## Cs2RbFeF6 (Fm-3m, #225), Mn_Fe defect, sublattice concentration 1/4
HISS results
net spin magnetization integrated over the cell: 19 Bohr magnetons
maximum spin magnetic moment on a single atom: 4.332 Bohr magnetons